a Si vacancy near the interface of SiO2 on relaxed Si0.25Ge0.75(001), 2.4 Å into the Si0.25Ge0.75 from interface 1, at a site bonded to 2 Ge + 2 Si, Fermi level at the VBM of Si0.25Ge0.75, against Si
functional: DFT (r2SCAN)
remark: one site in one model; includes a wider rearrangement of the stack; not checked against measurements
E^f (q = -1): 3.04 eV

HfO2/Si(001) stack, O atom (bonded to 1 B at 1.33 Å and 1 Si at 1.66 Å with an angle of 145°; bonded to the added B; 0.3 Å into the Si from the interface) at a Si dangling bond (backed by two Si and one O) with B in place of the Si (charge 0; 1.1 Å into the Si from the interface) in a stack
functional: hybrid DFT (HSE06)
remark: one small model of the interface
IAO-derived net atomic charge q(O) in the ground state: -0.62 e

amorphous gallium zinc oxide with an atomic Ga:Zn ratio of 5:1, O atom (bonded to 2 Ga and 1 Zn at 1.86 to 2.01 Å), defect-free, melt-quenched sample 5
functional: r2SCAN with semicore states
remark: such values missed their lab check; a learned potential made the glass
nuclear quadrupole coupling constant C_Q of ¹⁷O: 5.51 MHz

O vacancy near the interface of a HfO2 and SiO2 bilayer on Si(110), HfO2 outermost, at 0.3 Å from interface 2 into a-SiO2 (first a-SiO2/HfO2 interface), site bonded to 1 Hf plus 1 Si
functional: hybrid DFT (HSE06)
remark: one site in one model; shallow levels aren't counted; includes a wider rearrangement of the stack
q for all EF within the Si band gap: 2 e

Ge, Cd_Ge defect, at the measured lattice, charge -1, spin 1/2, about Cs symmetry, nucleus: Cd with 4 Ge at 2.51 to 2.58 Å, part of the defect, 2.58 Å from the atom with the most spin
functional: PBEsol on HSE06 geometries
remark: probably depends on the cell's size; sensitive to the k-mesh; rough, as it's sensitive to the k-mesh; the isotropic part lacks core polarization
isotropic part of the hyperfine interaction with cadmium-111: 20.0 MHz
¹¹¹Cd dipolar hyperfine constant A_dip (A∥ = A_iso + 2A_dip): -32.5 MHz

amorphous In-Ga-Zn oxide (In:Ga:Zn = 1:3:6), metal with a share of the trapped electrons at an O vacancy holding one H (charge -1; with two electrons trapped on metals)
functional: r2SCAN ΔSCF
remark: not checked against measurements; a learned potential made the glass; without the cell's charged background, about 0.2 eV higher per unit of positive charge; most sites may ionize in a larger cell; some sites aren't minima in HSE06; some sites include a lasting rearrangement of the glass; most sites are probably less stable than at charge +1
avg. ΔBE(In 3d) (8 In sites, vs. mean In BE of the defect-free film): -0.64 eV
In 3d binding energy minus its mean value in the defect-free film (minimum over 8 In sites): -0.99 eV
XPS binding-energy shift of In 3d from the indium average in the defect-free film (highest value among 8 sites where the probed atom is In): -0.16 eV

pristine bixbyite-type In2O3(111), N atom (bonded to 2 C, and to In of the surface) of intact adsorbed pyridine, adsorbate coverage of 0.56 per nm²
functional: HSE06 ΔSCF on r2SCAN+rVV10 geometries
BE(N 1s) relative to E_vac of the surface prior to adsorption (single-line experimental calibration): 405.24 eV

monoclinic ZrO2 (P21/c), H_i-Ta_Zr associate, charge 0, atom: Ta with 1 H at 1.75 Å and 7 O at 1.96 to 2.31 Å, part of the defect
functional: r2SCAN ΔSCF
remark: such values missed their lab check, which had only other elements; the frozen core may make Ta's shifts 10 to 20% too large
Ta 4f binding energy minus that of tantalum substituting for zirconium in charge state +1: -1.01 eV
initial-state Ta 4f binding-energy shift with respect to the Ta_Zr defect with charge +1: -0.90 eV
final-state contribution to the Ta 4f core-level shift relative to Ta on the Zr site in charge state +1: -0.11 eV

monoclinic HfO2, H_i-In_Hf associate, charge +1, spin 1/2, about C1 symmetry, nucleus: O with 3 Hf at 2.17 to 2.27 Å and 1 In at 2.19 Å, 2.61 Å from the atom with the most spin
functional: PBEsol on HSE06 geometries
¹⁷O A_iso: -0.78 MHz
axial component of the ¹⁷O hyperfine tensor, (A∥ − A_iso)/2: -4.67 MHz
¹⁷O CQ: -1.37 MHz
spin density integrated over the atom's Voronoi cell: 0.028 electrons

otherwise clean AlN(10-10) surface, reaction GaCl2* + H* → GaCl* + HCl(g) (elimination from an adsorbed fragment; the group's Cl leaves with the other site's H) at two bonded surface atoms (Al-H and N-GaCl2), calculated in a cell of 1.23 square nanometers
functional: rev-vdW-DF2//r2SCAN+rVV10
remark: not checked against measurements; the products lie above the transition state; the saddle covers only part of the step; the surface rearranged as it relaxed
Ea: 0.13 eV
effective barrier with desorption included (largest climb from any state to a later one along the reaction path): 1.91 eV

CCHCHCHCO* fragmentation step giving CHCHCHC* + CO* on an Rh(100) slab
functional: r2SCAN+rVV10//rev-vdW-DF2
remark: not checked against measurements
reaction energy relative to isolated adsorbed species, without coadsorbate interactions: -0.71 eV

amorphous Ga2O3, Ga atom (neighbours O at 1.90, 1.94, 1.96, 1.96 and 1.98 Å; nearest metal Ga at 2.88 Å; 2.7 Å from the defect) at an O vacancy (charge +2; the missing O was bonded to 4 Ga; nearest metals Ga at 2.0 Å, Ga at 2.1 Å, Ga at 2.5 Å, Ga at 2.7 Å and Ga at 3.1 Å)
functional: LAK ΔSCF on r2SCAN geometries
remark: not checked against measurements; a learned potential made the glass; without the cell's charged background, about 0.2 eV higher per unit of positive charge
Ga 2p core-level shift (CLS) from the mean Ga binding energy in the pristine film: 0.20 eV

the reaction cyclo[C(CH2CH3)(SiCl)CHCHCHCH]* → cyclo[C(CH2CH3)(Si)CHCHCHCH]* + Cl* on Co/Si-terminated CoSi2(110)
functional: harmonic transition-state theory on optB88-vdW//rev-vdW-DF2
remark: the same calculation in rev-vdW-DF2 missed its lab check on barriers
log10(k1/s⁻¹), forward step, T = 200 °C: 6.4
log10(k1/s⁻¹), forward step, T = 300 °C: 7.7
log10(k1/s⁻¹), forward step, T = 400 °C: 8.6
log10 of the reverse rate coefficient in s⁻¹ per surface site at 300 °C, for unit coverages of the reacting species: 8.7

isolated Al adatom at the A-type step (square microfacet) of Ir(111)
functional: transition-state theory on RPBE with r2SCAN+rVV10's prefactor
remark: the same calculation in r2SCAN+rVV10 missed its lab check on barriers; the prefactor is assumed, and may be tenfold off
per-path rate constant for interlayer exchange down the step at 25 °C: 7500 s⁻¹
per-path rate constant for interlayer exchange down the step at 100 °C: 440000 s⁻¹
per-path rate constant for interlayer exchange down the step at 250 °C: 4.5e+07 s⁻¹
per-path rate constant for interlayer exchange down the step at 400 °C: 5.9e+08 s⁻¹

amorphous indium gallium oxide with an atomic In:Ga ratio of 2:1, O atom (bonded to 2 In and 1 Ga; 3.95 Å from the defect) at interstitial H (charge -1; as a hydroxyl; nearest metals Ga at 2.4 Å, In at 2.5 Å, In at 2.7 Å, In at 2.9 Å and In at 3.0 Å)
functional: DFT (r2SCAN)
remark: not checked against measurements; a learned potential made the glass; the structure isn't a minimum in HSE06; it may ionize in a larger cell; metals trap two of the electrons, and in HSE06 such forms are almost never as stable as charge +1; without the cell's charged background, about 0.2 eV higher per unit of positive charge; with the core hole its sign may differ
initial-state chemical shift of the O 1s binding energy from its mean in the defect-free film: -0.33 eV
O 1s BE shift (initial state only, same atom, defective minus pristine): 0.15 eV

amorphous In-Ga oxide (In:Ga = 1:2), O atom (bonded to 1 In and 2 Ga at 1.82 to 2.15 Å), defect-free, quenched sample 4
functional: LAK on r2SCAN geometries
remark: such values missed their lab check; a learned potential made the glass
nuclear quadrupole coupling constant C_Q of ¹⁷O: 4.55 MHz

antipolar orthorhombic ZrO2 (Pbca) with 3.12% C substitution on the anion sublattice and 3.12% compensating vacancies on the O sublattice, supercell of Zr32C2O60, σij = 0 for all components
functional: HSE06 on r2SCAN+rVV10 geometries
remark: not checked against measurements
computed energy gap (counting any defect levels): 3.23 eV

NH2 on Mo(321) with 6.3 preadsorbed I atoms per nm², 1.11 nm² of surface per periodic cell
functional: optB88-vdW//rev-vdW-DF2
remark: the same calculation in rev-vdW-DF2 missed its lab check on clean surfaces
ΔE_form (ref. NH3(g) and H2(g)): -1.12 eV
ΔΔE_ads vs. clean surface (positive = weaker binding): 0.62 eV

amorphous indium zinc oxide with an atomic In:Zn ratio of 5:1, In atom (bonded to 5 O; 3.87 Å from the defect) at an O vacancy holding one H (charge +1; as H on metal; the missing O was bonded to 3 In; nearest metals In at 1.9 Å, In at 2.0 Å, In at 2.1 Å, In at 3.6 Å and In at 3.7 Å)
functional: DFT (r2SCAN)
remark: not checked against measurements; a learned potential made the glass; without the cell's charged background, about 0.2 eV higher per unit of positive charge; with the core hole its sign may differ
initial-state chemical shift of the In 1s binding energy from its mean in the defect-free film: 0.21 eV
In 1s BE shift (initial state only, same atom, defective minus pristine): -0.01 eV

the reaction cyclo[CH2CH2CH2CH2CHCH]* → cyclo[CH2CH2CH2CHCHCH]* + H* on Si-terminated hexagonal MoSi2(10-11)
functional: rev-vdW-DF2
remark: this method missed its lab check
Ea from the adsorbed reactant: 1.47 eV
ETS relative to the gas-phase reactant: 0.07 eV

α-phase Ga2O3 (space group R-3c) with 6.25% of the Ga atoms replaced by Nb (2.6×10²¹ cm⁻³), non-SOC calculation, ordered array of neutral impurities, host at its undoped r2SCAN lattice constants
functional: HSE06 on r2SCAN geometries
remark: this method missed its lab check; other states lie between the host-like edges
computed bandgap shift upon doping, measured between the host-like band edges: 0.301 eV

SiO2(101) (α-cristobalite, 4.9 single silanols/nm²), band of the rock of CH3 bonded to N (mixed with the N-C stretch of CH3 bonded to N; antisymmetric deformation of CH3 bonded to N; the highest in wavenumber of 3 such; one mode per cell) at the reacting site after the step O-Hf(C5H5)(NMe2)2* → O-HfH(C5H5)(NMe2)* + MeN=CH2 (earlier: HfCp(NMe2)3 binds at O-H and loses NMe2 as HNMe2), cell covering 1.6 square nanometres
functional: DFT (PBEsol)
remark: not checked against measurements; the product may have lower forms
integrated IR absorption intensity per cell, polarised along the surface normal: 13 km/mol

F added to a regular Si-Si bond near the interface of SiO2 on Si-strained Si0.75Ge0.25(001), distance from interface 1 into the Si0.75Ge0.25: 1.6 Å
functional: hybrid DFT (HSE06)
remark: one site in one model; not checked against measurements
binding energy with respect to atomic F (positive = exothermic binding), q = +1 → +1: 5.30 eV
binding energy relative to an isolated F atom (positive if bound) with the Fermi level at the valence band maximum of Si0.75Ge0.25: 4.18 eV
F binding energy relative to the gas-phase atom (positive when bound, EF midway between the VBM and CBM of Si0.75Ge0.25): 3.73 eV

surface step SiCl3* → SiCl2* + Cl* on the Ni termination of δ-Ni2Si(100) (cell axes b < a < c) covered beforehand with 5.7 SiCl per nm², 1.05 nm² of surface per periodic cell
functional: optB88-vdW//rev-vdW-DF2
remark: not checked against measurements; the layer rearranges into a higher form than its reference, and a lower one may exist
reaction energy relative to isolated adsorbed species, without coadsorbate interactions: -0.62 eV